Within HSE06 (partly with r²SCAN force constants) + T-matrix and Boltzmann transport, Li substituting for Si (LiSi) in 3C-SiC in F-43m, #216 (neutral defect with 3 unpaired electrons) (remark: the same calculation in r2SCAN missed its lab check; leaves out scattering by the defect's spin or reorientation; may not be converged in the phonon mesh; the change in the bonds probably reaches beyond the atoms calculated; rough, as it's largely extrapolated to long waves; from a small supercell, whose images affect the defect strongly) is found to have a κ_ph (T = 300 K, n_def = 1 × 10²¹ cm⁻³) of 88.0 W m-1 K-1.